Calculated properties

[ωB97X-D3(BJ)] gas-phase ligand exchange Sc(MeCp)3 + Al(CH3)3 → Sc(MeCp)2(CH3) + Al(MeCp)(CH3)2: reaction entropy at 298 K and 1 bar = 26.9 J/(mol K), zero-point contribution to the reaction enthalpy = -2.1 kJ/mol
[a mean-field microkinetic model on optB88-vdW//rev-vdW-DF2 (worse than guessing on published processes)] thermal ALD of Ti5Si3 on Si/Ti-terminated Ti5Si3(0001) from Ti(CH3)2Cp2, then SiH3CH3, doses: 10 Pa for 2 s then 100 Pa for 10 s, with 5 s purges (remark: this model missed its lab check; the model has no sink for the precursor's carbon, so any that stays limits growth; saturation is unsure, as dense layers rebuild the surface; no growth of Ti5Si3, with solid SiC favoured; that may be false, as this functional puts deposition too far uphill): net Si growth per cycle (300 °C) = 0.00 atoms/nm², net Ti growth per cycle (300 °C) = 0.00 atoms/nm², net Si growth per cycle (400 °C) = 0.00 atoms/nm², net Ti growth per cycle (400 °C) = 0.00 atoms/nm²
[PBE0-D3(BJ)//ωB97X-D3(BJ)] gas-phase ion-pair formation e⁻ + Mg(NEtMe)2 → Mg(NEtMe)⁻ + NEtMe⁺ (rearranged) + e⁻ (remark: not checked against measurements): thermochemical threshold energy at 0 K = 6.99 eV
[r2SCAN+rVV10] alpha-cristobalite SiO2 (101) surface carrying 4.9 × 10¹⁴ single silanols/cm², loss peak (mostly the O-H stretch of hydrogen-bonded OH bonded to Si) in the infrared difference spectrum (after less before, reacting groups only, field normal to the surface, 20 cm-1 line width) of the step O-HfCl3* + tBuOH → O-HfCl2(OtBu)* + HCl (earlier: HfCl4 binds at O-H and loses Cl as HCl), 1.6 nm² cell (remark: such values missed their lab check in r2SCAN+rVV10; the product may have lower forms): harmonic wavenumber = 3634 cm-1
[DD-PBE0 on HSE06 geometries] MgO (Fm-3m), Li on Mg's site next to Ti on Mg's site, charge 0, spin 1/2, about Cs symmetry, nucleus: Mg with 6 O at 2.07 to 2.13 Å, 2.96 Å from the atom with the most spin, mean of 2 alike: quadrupole coupling eQVzz/h of ²⁵Mg = -1.30 MHz, net spin on the atom (in its Voronoi cell) = 0.002 electrons
[r2SCAN] Ta4N3 (I4/mmm), Ni migration by the interstitial mechanism, vacancy-ordered rock-salt structure: Bader charge of Ni (at the transition state) = -0.97 e, magnetic moment of Ni (at the transition state) = 0 μB, relaxation volume (at the transition state) = 14.5 Å³, shortest Ni-Ta distance (at the transition state) = 2.12 Å, shortest Ni-N distance (at the transition state) = 2.72 Å
[HSE06-D3(BJ)//r2SCAN+rVV10] clean InN(11-20), reaction N2H4(g) → NH2* + NH2* (dissociative adsorption; NH2 goes to the N atom and NH2 to the In atom) at two bonded surface atoms (bare In and bare N), 1.40 nm² cell (remark: not checked against measurements): adsorption energy before reaction (negative if bound) = -1.99 eV, reaction energy (from the separated reactants to the product) = -1.57 eV
[r2SCAN] amorphous Ga2O3, Ga atom (bonded to 4 O; to 5 O without the defect; 2.76 Å from the defect) at interstitial H (charge +1; as a hydroxyl; nearest metals Ga at 2.5 Å, Ga at 2.5 Å, Ga at 2.6 Å, Ga at 2.8 Å and Ga at 2.8 Å) (remark: not checked against measurements; a learned potential made the glass; without the cell's charged background, about 0.2 eV higher per unit of positive charge; with the core hole its sign may differ): initial-state Ga 1s binding-energy shift (relative to its element's mean in the defect-free film) = 0.34 eV, initial-state Ga 1s binding-energy shift (relative to the same atom without the defect) = 0.18 eV